DFT (r2SCAN) predicts that an In atom (bonded to 6 O; 3.75 Å from the defect) at an O vacancy (charge +2; the missing O was bonded to 2 In and 1 Ga; nearest metals Ga at 2.0 Å, In at 2.3 Å, In at 2.6 Å, Ga at 2.9 Å and Ga at 3.7 Å) in amorphous indium-gallium oxide (2:1 In:Ga) (remark: not checked against measurements; a learned potential made the glass; without the cell's charged background, about 0.2 eV higher per unit of positive charge; with the core hole its sign may differ) has an initial-state chemical shift of the In 1s binding energy from its mean in the defect-free film of 0.24 eV and an In 1s binding energy shift in the initial-state approximation, relative to the same atom without the defect of 0.04 eV. DFT (r2SCAN) gives an In atom (bonded to 5 O and 1 H; to 5 O without the defect; 2.10 Å from the defect) at an O vacancy holding two H (charge 0; as two H on metals; the missing O was bonded to 4 In; nearest metals In at 2.1 Å, In at 2.2 Å, In at 2.5 Å, In at 2.5 Å and Ga at 3.6 Å) in amorphous In-Ga-Zn oxide (In:Ga:Zn = 3:1:2) (remark: not checked against measurements; a learned potential made the glass; with the core hole its sign may differ) an initial-state chemical shift of the In 1s binding energy from its mean in the defect-free film of -0.27 eV and an In 1s binding energy shift in the initial-state approximation, relative to the same atom without the defect of -0.27 eV.